## Hf4Co3Au in No. 6
r²SCAN results
DOS near E_F (about ±0.2 eV): 0.694 states/eV per atom

## Mn3Pt7 in No. 12, ε = -3% along [010], all other strain components zero
r²SCAN results
DOS near E_F (about ±0.2 eV): 0.688 states/eV per atom
near-E_F spin polarization: 16.01 %
max. atomic spin moment m_s: 4.045 Bohr magnetons
strain energy per atom: 12.85 meV/atom
uniaxial tensile stress (negative in compression): -9.268 GPa

## TaW2Ge in No. 40
vdW-DF-cx results
DOS near E_F (about ±0.2 eV): 0.422 states/eV per atom

## ordered Hf0.8Zr0.2Fe in No. 123
LDA results
DOS near E_F (about ±0.2 eV): 0.487 states/eV per atom

## YNi2B2 in Fddd, +2% uniaxial strain along [001], other dimensions held
HSE results
DOS near E_F (about ±0.2 eV): 0.375 states/eV per atom
strain energy per atom: 3.666 meV/atom
uniaxial tensile stress (negative in compression): 4.666 GPa

## Sc4CoAu2Ga in No. 166
HSE results
DOS near E_F (about ±0.2 eV): 0.486 states/eV per atom

## RuPt2Ni2Ga5 in No. 99, at 2 gigapascals
HSE results
DOS near E_F (about ±0.2 eV): 0.247 states/eV per atom

## GeSi6C in Amm2, -1.5% uniaxial strain along [001]
optB86b-vdW results
DOS near E_F (about ±0.2 eV): 0.100 states/eV per atom